DFT results

crystal; case; method; remark; result
a-HfO2 slab with 6.7 surface OH per nm²; "GaCl3 adsorbed on a full inhibitor layer of aniline (bound by aniline + OH* → C6H6N* + H2O; 4.2 per nm²), less one molecule per cell,, cell footprint 1.19 nm²"; transition-state theory on optB88-vdW//r²SCAN+rVV10; "not checked against measurements; one patch of a glass that a learned potential made; with estimated vibrations"; "activation energy of non-dissociative desorption at 250 °C (Arrhenius) 1.18 eV; log10 of the molecular desorption rate constant in s⁻¹ at 150 °C 3.7; log10 of the molecular desorption rate constant in s⁻¹ at 250 °C 6.4; log10 of the molecular desorption rate constant in s⁻¹ at 350 °C 8.3"
a-SiO2 slab with 4.1 surface OH per nm²; "HfCl4 adsorbed on a full inhibitor layer of (tert-butyl)(dimethylamino)dimethylsilane (bound by SiMe2(tBu)(NMe2) + H* → SiC6H15* + C2H7N; 2.1 per nm²), less one molecule per cell,, cell footprint 1.45 nm², gas pressure set to 10 Pa"; transition-state theory on ωB97M-V//r²SCAN+rVV10; "not checked against measurements; one patch of a glass that a learned potential made; the slab has a lower form; with estimated vibrations"; log10(θ) at adsorption-desorption equilibrium for the intact molecule, 250 °C, reactions ignored -1.4
bare TiN(100) slab; "reaction C6H5S* + H2 → PhSH + H* at a full inhibitor layer of benzenethiol (bound by PhSH → C6H5S* + ½ H2; 2.8 per nm²), cell footprint 1.78 nm²"; rev-vdW-DF2//r²SCAN+rVV10; "r2SCAN+rVV10 missed its lab check on layers' densities and losses; other bonds change too"; "ΔE_r for non-interacting reactants going to non-interacting products 2.08 eV; product desorption energy 1.38 eV"
Ru(0001) (clean surface); "reaction Hf(NMe2)4 → C8H23HfN4* + H* (by C-H scission; Hf(NMe2)4 = tetrakis(dimethylamido)hafnium) at a full inhibitor layer of 1-octanethiol (bound by OctSH → C8H17S* + ½ H2; 5.7 per nm²), less one molecule per cell,, cell footprint 1.57 nm², gas pressure set to 10 Pa"; transition-state theory on optB88-vdW//r²SCAN+rVV10; "not checked against measurements; from a constrained structure, not a true saddle; the reference layer relaxed to a lower form; with estimated vibrations"; "Arrhenius E_a of the reaction from the adsorbed state at 250 °C 3.23 eV; log10 of the first-order rate constant for reaction of the adsorbed species, in s⁻¹, at 250 °C -22.5; log10 γ (γ = reaction probability per collision) at 250 °C -34.5"